Simulation summary

180° wall with an (010) wall plane in the polar o-phase (Pca2_1) of HfO2, with the tetragonal pattern reversed and the polar layers shifted by half a cell, strained across the polar axis by 0% along a and +1.5% along b | r²SCAN+rVV10 | mean bond length of Hf (inside a domain): 2.150 Å | mean bond length of Hf (at the wall): 2.150 Å | mean bond length of Hf (at the moving wall's transition state): 2.153 Å
180° wall with an (010) wall plane in the polar o-phase (Pca2_1) of Hf0.5Zr0.5O2, with the tetragonal pattern reversed and the polar layers in register, which is locally Pbca, cations ordered in planes that alternate along c, at +1% biaxial strain across the polar axis | r²SCAN+rVV10 | mean bond length of Hf (inside a domain): 2.154 Å | mean bond length of Zr (inside a domain): 2.169 Å | mean bond length of Hf (at the wall): 2.151 Å | mean bond length of Zr (at the wall): 2.167 Å | mean bond length of Hf (at the moving wall's transition state): 2.198 Å | mean bond length of Zr (at the moving wall's transition state): 2.207 Å